{"compound": "LiRb3Si4", "space_group": "No. 198", "method": "HSE06", "calculated band gap E_g [eV]": 2.08}
{"compound": "Sn2CdBeAs4", "space_group": "No. 121", "method": "HSE06", "calculated band gap E_g [eV]": 0.67}
{"compound": "BeZnS2", "space_group": "No. 33", "method": "r2SCAN+rVV10", "calculated band gap E_g [eV]": 3.99}
{"compound": "AlZn2CuZrHf", "space_group": "No. 8", "method": "r2SCAN", "calculated band gap E_g [eV]": 0.00}
{"compound": "monoclinic NbO(PO4)", "space_group": "P21/c", "method": "HSE06", "calculated band gap E_g [eV]": 4.10}
{"compound": "BeCs2SiH6", "space_group": "No. 156", "method": "G0W0 with spin-orbit coupling", "calculated band gap E_g [eV]": 5.58}
{"compound": "Sr4Nb5O15", "space_group": "C2/m", "method": "r2SCAN", "calculated band gap E_g [eV]": 0.00}
{"compound": "ScSBr", "space_group": "No. 59", "method": "r2SCAN+rVV10", "calculated band gap E_g [eV]": 2.37}